{"formula": "trigonal HfZrSe₂Te₂", "sg": "P3̄m1", "case": "(0001) in-plane biaxial strain of +1%", "xc": "r2SCAN+D3(BJ)", "strain perpendicular to the (0001) plane [%]": -0.505}
{"formula": "rhombohedral BaHfBi₂", "sg": "R3̄m", "case": "(0001) in-plane biaxial strain of -1%", "xc": "r2SCAN meta-GGA", "strain perpendicular to the (0001) plane [%]": 0.889}
{"formula": "trigonal HfTi₃Si₂C₆", "sg": "P3m1", "case": "(0001) in-plane biaxial strain of +1.5%", "xc": "r2SCAN meta-GGA", "strain perpendicular to the (0001) plane [%]": -1.082}
{"formula": "trigonal In₄Al₂AsSb₅", "sg": "P3m1", "case": "(0001) in-plane biaxial strain of +1%", "xc": "r2SCAN meta-GGA", "strain perpendicular to the (0001) plane [%]": -0.578}
{"formula": "rhombohedral SiSTe", "sg": "R3̄m", "case": "(0001) in-plane biaxial strain of -0.75%", "xc": "r2SCAN+D3(BJ)", "strain perpendicular to the (0001) plane [%]": 0.361}
{"formula": "trigonal RaMgPH", "sg": "P3m1", "case": "(0001) in-plane biaxial strain of +1%", "xc": "r2SCAN meta-GGA", "strain perpendicular to the (0001) plane [%]": -0.914}
{"formula": "InGaN2", "sg": "R3m", "case": "+1% biaxial strain in the (0001) plane", "xc": "r2SCAN meta-GGA", "strain perpendicular to the (0001) plane [%]": -0.533}
{"formula": "trigonal CdZn₄Te₅", "sg": "P3m1", "case": "(0001) in-plane biaxial strain of +1%", "xc": "r2SCAN meta-GGA", "strain perpendicular to the (0001) plane [%]": -0.539}
{"formula": "rhombohedral MgZnO₂", "sg": "R3m", "case": "(0001) in-plane biaxial strain of -2%", "xc": "GGA-PBEsol", "strain perpendicular to the (0001) plane [%]": 1.516}
{"formula": "hexagonal ZrCuSn", "sg": "P6₃mc", "case": "(0001) in-plane biaxial strain of +0.5%", "xc": "r2SCAN meta-GGA", "strain perpendicular to the (0001) plane [%]": -0.441}
{"formula": "trigonal Ga₂AlP₃", "sg": "P3m1", "case": "(0001) in-plane biaxial strain of -1%", "xc": "r2SCAN meta-GGA", "strain perpendicular to the (0001) plane [%]": 0.464}
{"formula": "hexagonal NaAgLiSb", "sg": "P6₃mc", "case": "(0001) in-plane biaxial strain of -0.5%", "xc": "r2SCAN meta-GGA", "strain perpendicular to the (0001) plane [%]": 0.146}
{"formula": "epsilon-TiO", "case": "(0001) in-plane biaxial strain of +4.5%", "xc": "r2SCAN meta-GGA", "strain perpendicular to the (0001) plane [%]": -2.510}
{"formula": "trigonal MgHg₅Se₄Te₂", "sg": "P3m1", "case": "(0001) in-plane biaxial strain of -2%", "xc": "r2SCAN meta-GGA", "strain perpendicular to the (0001) plane [%]": 1.731}
{"formula": "CdI2-type GeI₂", "case": "(0001) in-plane biaxial strain of +0.75%", "xc": "r2SCAN+rVV10", "strain perpendicular to the (0001) plane [%]": -0.553}
{"formula": "rhombohedral CdAlSbSe", "sg": "R3m", "case": "(0001) in-plane biaxial strain of -2.4%", "xc": "r2SCAN meta-GGA", "strain perpendicular to the (0001) plane [%]": 1.574}
{"formula": "rhombohedral YAlO₃", "sg": "R3̄c", "case": "(0001) in-plane biaxial strain of +1.2%", "xc": "HSE06 hybrid DFT", "strain perpendicular to the (0001) plane [%]": -0.563}
{"formula": "rhombohedral MgZnSe₂", "sg": "R3m", "case": "(0001) in-plane biaxial strain of +3%", "xc": "r2SCAN meta-GGA", "strain perpendicular to the (0001) plane [%]": -2.004}
{"formula": "1T-SiTe2", "sg": "P-3m1", "case": "+1.2% biaxial strain in the (0001) plane", "xc": "r2SCAN+rVV10", "strain perpendicular to the (0001) plane [%]": -0.891}
{"formula": "rhombohedral Li₄RaSb₂", "sg": "R3̄m", "case": "(0001) in-plane biaxial strain of -1%", "xc": "HSE06 hybrid DFT", "strain perpendicular to the (0001) plane [%]": 0.249}
{"formula": "rhombohedral Zn₂Ga₃AlO₈", "sg": "R3̄m", "case": "(0001) in-plane biaxial strain of +1.5%", "xc": "r2SCAN meta-GGA", "strain perpendicular to the (0001) plane [%]": -0.943}
{"formula": "trigonal Sr₃Ga₃Ge₂SbO₁₄", "sg": "P321", "case": "(0001) in-plane biaxial strain of +1.5%", "xc": "r2SCAN meta-GGA", "strain perpendicular to the (0001) plane [%]": -1.138}
{"formula": "rhombohedral W₂GaC", "sg": "R3m", "case": "(0001) in-plane biaxial strain of -1.2%", "xc": "r2SCAN meta-GGA", "strain perpendicular to the (0001) plane [%]": 1.770}
{"formula": "hexagonal Ti₂RhPtGa₂", "sg": "P6̄m2", "case": "(0001) in-plane biaxial strain of +1.6%", "xc": "r2SCAN meta-GGA", "strain perpendicular to the (0001) plane [%]": -1.510}
{"formula": "trigonal GaAlTeS", "sg": "P3m1", "case": "(0001) in-plane biaxial strain of -1.6%", "xc": "r2SCAN+D3(BJ)", "strain perpendicular to the (0001) plane [%]": 1.150}
{"formula": "rhombohedral Ca₂AsPS₆", "sg": "R3", "case": "(0001) in-plane biaxial strain of +1%", "xc": "HSE06+D3", "strain perpendicular to the (0001) plane [%]": -0.372}
{"formula": "rhombohedral Lu₂AsBi", "sg": "R3̄m", "case": "(0001) in-plane biaxial strain of -1.2%", "xc": "r2SCAN meta-GGA", "strain perpendicular to the (0001) plane [%]": 0.921}
{"formula": "TiSnS4", "sg": "P-3m1", "case": "+1.5% biaxial strain in the (0001) plane", "xc": "r2SCAN+D3(BJ)", "strain perpendicular to the (0001) plane [%]": -0.992}
{"formula": "trigonal Mg₅ZnO₆", "sg": "P3̄m1", "case": "(0001) in-plane biaxial strain of +2.25%", "xc": "r2SCAN meta-GGA", "strain perpendicular to the (0001) plane [%]": -0.937}
{"formula": "Ba2CuO2F", "sg": "R-3m", "case": "+2% biaxial strain in the (0001) plane", "xc": "r2SCAN meta-GGA", "strain perpendicular to the (0001) plane [%]": -3.731}
{"formula": "hexagonal AgCuAl₂O₄", "sg": "P6̄m2", "case": "(0001) in-plane biaxial strain of -1%", "xc": "r2SCAN meta-GGA", "strain perpendicular to the (0001) plane [%]": 0.282}
{"formula": "Sb3Se2", "sg": "R-3m", "case": "-2.4% biaxial strain in the (0001) plane", "xc": "r2SCAN meta-GGA", "strain perpendicular to the (0001) plane [%]": 3.248}